First-principles data

compound  symmetry  case  method  remark  result
α-quartz germania  -  platinum interstitial (Pt(i)), Δμi = 0 for all elements, relative to the elemental phases  r2SCAN with HSE06 band edges  a lower state may be missing; an unsure finite-size correction; not checked against measurements  energy of defect formation with the Fermi level at the gap centre 3.18 eV; most stable charge state with the Fermi level at midgap 2 e
one Se atom on suspended monolayer hexagonal BN with a 21.8° tilt boundary composed of pentagon and heptagon rings that has N–N bonds  -  as landed from above on the face-asymmetric relaxed defect (upper side defined)  r2SCAN+rVV10  -  max. harmonic vib. freq. of the guest (frozen host) 316 cm^-1; harmonic wavenumber ν̃ of the 2nd highest guest mode (rigid membrane) 272 cm^-1; 3rd highest harmonic vibrational frequency of the guest (sheet fixed) 139 cm^-1
beta-silicon nitride  -  oxygen–aluminum defect pair (ON–AlSi), N sublattice position coordinated by 3 Si atoms, mean separation 1.73 Å, total spin magnetization 0 μB (charge state 0), 1 μB (charge state -1)  DD-r2SCAN  one charge is never the lowest (negative U); one vibration describes it poorly; from an extrapolated curve; such barriers missed their lab check, and real ones can be far lower  Eb,n (classical, CC diagram, q = 0 before capture) 0.50 eV; activation barrier for capture of an electron at charge 0, Marcus model 0.28 eV; Marcus-theory energy barrier to hole capture, initial charge -1 0.68 eV
(101) surface of α-cristobalite SiO2 with 4.9 Q³ silanols/nm²  -  band of the O-H stretch of OH bonded to Si (one mode per cell) at the reacting site before the step O-SiMe3* + SiCl4 → O-SiCl3* + SiMe3Cl (earlier: SiMe3(NMe2) binds at O-H and loses NMe2 as HNMe2), 1.6 nm² per periodic cell  r2SCAN+rVV10  not checked against measurements  per-cell infrared absorption intensity for light polarized normal to the surface 31 km/mol
hydrolysis of the Si–O bond of Si(CH3)(OH)2-OSiH3 (a low-k organosilicate cluster model) in aqueous solution  -  +2 explicit H2O, pure H2O, associative  ωB97M-V/C-PCM//B3LYP-D4  this method missed its lab check  effective activation Gibbs energy at 25 °C (maximum rise above the lowest preceding minimum, reactants included) 124.6 kJ/mol; log10 of the per-bond transition state theory rate in s⁻¹ at 25 °C in pure H2O -9.0
conversion of adsorbed CH3OH to adsorbed CH2OH plus adsorbed hydrogen on Ru(0001) covered beforehand by 0.6 p-cymene per nm²  -  1.59 nm² cell, cymene: p-cymene  r2SCAN+rVV10//rev-vdW-DF2  the same calculation in rev-vdW-DF2 missed its lab check on clean surfaces' barriers  activation energy (Ea) relative to the adsorbed reactant state 0.67 eV; reverse reaction barrier with respect to separately adsorbed products 0.99 eV
single Co adatom on the Ta_0.75Sb_0.25 top layer of Ta(110)  -  -  r2SCAN+rVV10  functionals disagree on its spin; the added element's arrangement is assumed  nearest-neighbor Ta distance at the saddle point of the minimum-barrier hop 2.34 Å; perpendicular height at the transition state for the most favourable hop, referenced to the clean surface's highest atom 1.22 Å; Bader charge at the saddle point of the lowest-barrier hop -0.33 e; magnitude of the adatom's Hirshfeld magnetic moment (spin only) at the easiest hop's transition state 1.70 μ_B
GaAl7N8  No. 8  rhenium substituting for aluminum (ReAl), alloy with ordered site occupancy, 4b crystallographic site with 4 adjacent nitrogen atoms, 1.89 Å away on average  HSE06  -  shortest Re–N separation, defect charge +1 1.90 Å; displacement of Re from the lattice site in charge state +1 0.26 Å; shortest Re–N separation, defect charge 0 1.98 Å; displacement of Re from the lattice site in charge state 0 0.39 Å; shortest Re–N separation, defect charge -1 2.08 Å; displacement of Re from the lattice site in charge state -1 0.15 Å
luzonite-type Ga3AlAs4  -  Br on As's site, an ordered alloy, in the growth that favours it most, with chemical potentials relative to the elements of -1.56 eV for Br and -0.9 eV for As  r2SCAN with HSE06 band edges  not checked against measurements  formation energy at the VBM for charge state +2 0.29 eV; formation energy at the VBM for charge state 0 3.08 eV; energy of defect formation with the Fermi level at the gap centre 1.97 eV
atomic I adsorbed on Si-terminated Mo3Si(110) precovered with 6.7 I per nm²  -  1.35 nm² cell  rev-vdW-DF2  -  minimum adsorbate–surface I–Si distance 2.72 Å
amorphous Ga-Zn mixed oxide with a molar Ga-to-Zn ratio of 1:5  -  H atom (neighbours Ga at 1.58 Å (which has 3 O), Zn at 2.10 Å (2 O); nearest O at 2.77 and 2.77 Å) at an O vacancy holding two H (charge 0; as two H on metals; the missing O was bonded to 1 Ga and 3 Zn; nearest metals Zn at 1.6 Å, Ga at 2.0 Å, Zn at 2.2 Å, Zn at 2.3 Å and Ga at 3.3 Å)  HSE06 on r2SCAN geometries  such values missed their lab check, which had only other elements; a learned potential made the glass  ²H NMR quadrupolar coupling parameter C_Q 0.068 MHz; EFG tensor asymmetry 0.25
Ba,Ta-codoped polar orthorhombic HfO2 (Pca2₁) with 6.25% Ba and 12.5% Ta on the cation sites  -  zero stress, single Hf26Ta4Ba2O64 SQS, homogeneous polarization switching via the tetragonal phase  r2SCAN  not checked against measurements; the tetragonal structure is no minimum here, so the path may pass by others  relative energy of the reversed state (initial state = 0, dopants not redistributed) -18.5 meV per formula unit; switched charge density along c divided by two (Ps) 49.9 μC/cm2